DFT-PBEsol predicts that Nb1 Si6 V2 (C222) has a volume of 13 Å³ per atom.